At the HSE06@PBE level, the LiBeAs(100) surface (P4/nmm) (5.6 Å thick film) shows an ionization potential of 4.59 eV.